First-principles data

| Compound | Space group | System | Functional | Remark | Result |
|---|---|---|---|---|---|
| cyclo[CCH2CH2CHCCHCH2CH]* + O* → cyclo[CCHCH2CHCCHCH2CH]* + OH* on Pt(111) | - | - | r2SCAN+rVV10//rev-vdW-DF2 | the same calculation in rev-vdW-DF2 missed its lab check | activation energy relative to the separately adsorbed reactants 1.56 eV |
| conversion of adsorbed N2H4 to 2 NH2 adsorbates on acac/Ir(111) at a surface ligand density of 3.1 nm⁻² | - | 1.61 nm² cell, acac: acetylacetonate | optB88-vdW//rev-vdW-DF2 | not checked against measurements; the layer rearranges into a higher form than its reference, and a lower one may exist; the layer rearranges into a lower form than its reference; the layer has a lower arrangement that the search missed; the search may have missed a lower arrangement of the layer | Δ_rE for separately adsorbed species 0.03 eV |
| tetragonal iridium oxide IrO2 | No. 136 | helium trapped by the oxygen vacancy, He coordinated by 5 O and 2 Ir | DFT (r2SCAN) | - | He Bader charge -0.06 e; He Bader volume 4.4 Å^3 |
| bare Mo(110) | - | surface Mo atom (bonded to H and 10 Mo, and to C of the adsorbate; level with the adsorbate-free surface's top heavy atom; one of 3 alike) beside intact adsorbed Hf(MeCp)2Me(OMe), coverage 0.65 per nm² | PBEsol ΔSCF on r2SCAN+rVV10 geometries | its lab check passed, but had no case like this; partly dissociated, with a bond stretched by over 18%; at best metastable, as a reacted form is lower | Mo 3d5/2 BE (vs. E_F, one-point calibration to experiment) 227.66 eV; Mo 3d5/2 binding energy shift relative to the substrate peak -0.23 eV |
| hafnium zirconium oxide HfZrO4 | No. 7 | Zr-site Y paired with O-site F (Y(Zr)–F(O)), polar orthorhombic phase, Hf and Zr in alternate (001) planes, charge -1, spin 1/2, on the O site with 1 Hf and 2 Zr at a mean 2.11 Å, about C1 symmetry, nucleus: Zr with 6 O at 2.11 to 2.40 Å and 1 F at 2.19 Å, with the most spin | r2SCAN on HSE06 geometries | hardly checked against measurements for such a metal; this charge is never the stable one; much of the isotropic part may be the PAW potential's error; the isotropic part is numerically unsure by about 3 MHz; the orbital term is left out, and may be large; the isotropic part lacks core polarization; in a test radical the isotropic part was over 25% off the all-electron value | isotropic ⁹¹Zr HFCC 74.6 MHz |
| cubic Rh-Al compound RhAl | No. 221 | Rh-site K (K(Rh)) | DFT (r2SCAN) | - | K Bader charge 0.40 e; magnetic moment on the K atom 0 μ_B; V_rel 14.4 Å^3; minimum K-Al distance 2.72 angstrom; minimum K-Rh distance 3.02 angstrom |
| wurtzite GaN | P63mc | As on N's site next to As on N's site, net spin 1 μB at charge +1 and 0 μB at charge 0 | hybrid DFT (HSE06) | from an extrapolated curve; such barriers missed their lab check, and real ones can be far lower | classical hole trapping barrier from configuration-coordinate potential energy curves, defect charge 0 before capture 0.33 eV |
| 3C-SiC | No. 216 | Si-site Cu (Cu(Si)), 3C polytype, charge -2, spin 1/2, about C1 symmetry, nucleus: C with 3 Si at 1.81 to 1.83 Å and 1 Cu at 2.02 Å, 2.02 Å from the atom with the most spin | hybrid DFT (HSE06) | - | smallest-magnitude principal value of the ¹³C hyperfine tensor 14.4 MHz; intermediate-magnitude principal value of the ¹³C hyperfine tensor 15.1 MHz; largest-magnitude principal value of the ¹³C hyperfine tensor 45.9 MHz; core polarisation term of the ¹³C isotropic HFCC -11.0 MHz |